Calculations on an Se atom at an interstitial site inside a suspended 2H-WSe2 monolayer with rev-vdW-DF2 (remark: the same atoms are lower as another defect; not checked against measurements) yield a neutral defect formation energy relative to bulk Se of 5.81 eV, an energy of formation when neutral, tungsten-rich environment of 6.55 eV and an energy of formation when neutral, selenium-rich environment of 5.81 eV.
With DFT-HSE06, we obtain for W on Mo's site beside a vacancy of S in free-standing monolayer 2H-MoS2 (remark: a lower bound, as the guest's own compounds aren't counted; not checked against measurements) a neutral defect formation energy (Mo-rich, W from bcc W) of 1.62 eV and a neutral defect formation energy (S-rich, W from bcc W) of 0.16 eV.
Calculations on carbon atom replacing sulfur in a free-standing 1T-HfS2 monolayer with DFT-HSE06 (remark: the same atoms are lower as another defect; a lower bound, as the guest's own compounds aren't counted; not checked against measurements) yield an E_f(q=0) under Hf-rich conditions with graphite as the C reference of 2.67 eV and an E_f(q=0) under S-rich conditions with graphite as the C reference of 5.33 eV.
With rev-vdW-DF2, we obtain for Ti adatom on free-standing monolayer h-BN (remark: not checked against measurements) an E_f^0 referenced to hcp titanium of 4.44 eV.
With rev-vdW-DF2, we obtain for a vacancy of W in free-standing monolayer WS2 (2H) under 4% biaxial tension (remark: not checked against measurements) a zero-charge defect formation energy, bcc tungsten metal reservoir of 5.74 eV, an energy of formation when neutral, tungsten-rich environment of 5.74 eV and an energy of formation when neutral, sulfur-rich environment of 3.39 eV.
Calculations on free-standing 1T-HfSe2 ML with O2 in place of one Se atom with DFT-HSE06 (remark: depends on the cell's size; the same atoms are lower as another defect; not checked against measurements) yield an E_f(q = 0), O2 gas and solid Se references of -4.02 eV.
With rev-vdW-DF2, we obtain for N on O's site in free-standing monolayer SnO (remark: not checked against measurements) a formation energy when neutral (from N2 gas and O2 gas) of 4.16 eV.
With rev-vdW-DF2, we obtain for Si vacancy in freestanding monolayer WSi2N4 (remark: depends on the cell's size; not checked against measurements) a formation energy when neutral (from diamond-structure Si) of 8.66 eV.
With rev-vdW-DF2, we obtain for chromium atom replacing zirconium in a free-standing 1T-ZrSe2 monolayer (remark: depends on the cell's size; not checked against measurements) a formation energy when neutral (from bcc Cr and hcp Zr) of 3.10 eV.
Calculations on Si_P in free-standing monolayer phosphorene with DFT-HSE06 (remark: not checked against measurements) yield a formation energy when neutral (from diamond-structure Si and black P) of 0.96 eV and a formation energy when neutral (with P from the monolayer itself and the rest from the elements) of 0.96 eV.
With rev-vdW-DF2, we obtain for nickel adatom on free-standing single-layer 1T-PtSe2 (remark: not checked against measurements) a neutral defect formation energy referenced to fcc Ni of 1.89 eV.
With DFT-HSE06, we obtain for a lone F adatom on free-standing phosphorene-like (puckered) monolayer GeS (remark: not checked against measurements) a formation enthalpy of the neutral defect with respect to F2(g) of -2.16 eV.
Calculations on Os-for-Mo substitution in a freestanding 2H-phase MoTe2 monolayer with rev-vdW-DF2 (remark: not checked against measurements) yield a defect formation energy in the neutral charge state, with chemical potentials set by hcp Os and bcc Mo of 1.87 eV.
With r2SCAN+rVV10, we obtain for an Co atom at an interstitial site inside a suspended 2H-MoSe2 monolayer (remark: the same atoms are lower as another defect; not checked against measurements) an E_f^0 referenced to hcp cobalt of 3.16 eV.
With r2SCAN+rVV10, we obtain for S on Se's site in free-standing monolayer PdSe2 (pentagonal) (remark: a lower bound, as the guest's own compounds aren't counted; not checked against measurements) an E_form (neutral, Se-rich, α-S reservoir) of -0.02 eV and an E_form (neutral, Pd-rich, α-S reservoir) of -0.27 eV.
With DFT-HSE06, we obtain for hafnium atom replacing zirconium in a free-standing 1T-ZrS2 monolayer (remark: a lower bound, as the guest's own compounds aren't counted; not checked against measurements) a neutral-state formation energy at Zr-rich chemical potentials, with hexagonal close-packed hafnium as the Hf source of -0.02 eV and a neutral-state formation energy at S-rich chemical potentials, with hexagonal close-packed hafnium as the Hf source of -5.31 eV.
With r2SCAN+rVV10, we obtain for P on In's site in free-standing monolayer InSe (remark: a lower bound, as the guest's own compounds aren't counted; not checked against measurements) a formation energy of the neutral defect under In-rich conditions, with P from black P of 2.46 eV and a formation energy of the neutral defect under Se-rich conditions, with P from black P of 1.26 eV.
Calculations on arsenic atom replacing tin in a free-standing 1T-SnS2 monolayer with rev-vdW-DF2 (remark: not checked against measurements) yield an E_f (q = 0) vs. solid As and α-Sn of 1.65 eV.
With r2SCAN+rVV10, we obtain for W replacing one S atom in an isolated Janus WSSe monolayer of 2H type (remark: not checked against measurements) an E^f[X⁰] with bcc W and α-S as reference states of 7.01 eV.
Calculations on Se_S point defect in suspended monolayer GaS with r2SCAN+rVV10 (remark: a lower bound, as the guest's own compounds aren't counted; not checked against measurements) yield a Ga-rich formation energy for charge state q = 0, with selenium supplied from solid Se of -1.23 eV and a S-rich formation energy for charge state q = 0, with selenium supplied from solid Se of 0.24 eV.
Calculations on Bi_Ga point defect in suspended monolayer GaSe with rev-vdW-DF2 (remark: not checked against measurements) yield a neutral defect formation energy (solid bismuth and solid gallium references) of 1.92 eV.